## magnesium nickel oxide Mg$_{3}$Ni$_{5}$O$_{8}$ (No. 166), Pt$_{\mathrm{Ni}}$ (site 1 of 3), 1 in 10
PBEsol+DMFT results
remark: not the ground state
largest lasting moment of a d shell in the paramagnet: 1.904 μB
largest instantaneous moment of a d shell: 1.929 μB